When the (100) surface of Sr2GaNbO6 (space group I4/m) (5.5 Å film) is calculated with N12 (remark: doubtful: it includes the strain energy of another functional's geometry), the surface energy γ is 0.8 J m-2.

We ran BEEF-vdW on the (100) surface of HfFeNiSi2 (space group #119) (t_film = 7.4 Å) (remark: doubtful: it includes the strain energy of another functional's geometry) and found that its surface energy γ is 2.5 J m-2.

When the (010) surface of Zr2PtGe (space group #11) (t_film = 7.8 Å) is calculated with hybrid DFT (HSE06) (remark: doubtful: it includes the strain energy of another functional's geometry), the surface energy γ is 1.9 J m-2.

When the (100) surface of Mn2CoAl2B2 (space group #65) (t_film = 4.3 Å) is calculated with PET-OMat-S (machine-learned potential), the surface energy γ is 2.9 J m-2.

When the (001) surface of Y4CTe2 (space group #12) (t_film = 14.6 Å) is calculated with PET-OMAD-S (machine-learned potential), the surface energy γ is 0.5 J m-2.

When the (11-20) surface of δ-Pd2Al3 (t_film = 8.4 Å) is calculated with hybrid DFT (HSE06) (remark: doubtful: it includes the strain energy of another functional's geometry), the surface energy γ is 1.5 J m-2.

We ran MACE-MPA-0 (machine-learned potential) on the (11-20) surface of Sc4InAl (space group #187) (t_film = 4.9 Å) and found that its surface energy γ is 1.0 J m-2.

When the (100) surface of KAgSe (space group P4/nmm) (17.8 Å film) is calculated with DFT (r2SCAN), the surface energy γ is 0.4 J m-2.

We ran DFT (PBEsol) on the (010) surface of Mg2La3Au3Sn (space group Amm2) (19.6 Å film) and found that its surface energy γ is 1.2 J m-2.

We ran PET-OMat-S (machine-learned potential) on the (010) surface of Ga2AlBAs4 (space group #8) (t_film = 9.6 Å) and found that its surface energy γ is 0.5 J m-2.

When the (010) surface of CdTe (space group #61) (t_film = 18.4 Å) is calculated with MACE-MPA-0 (machine-learned potential), the surface energy γ is 0.1 J m-2.

When the (110) surface of CaLa2Zn (space group #99) (t_film = 10.3 Å) is calculated with rev-vdW-DF2 (remark: doubtful: it includes the strain energy of another functional's geometry), the surface energy γ is 0.8 J m-2.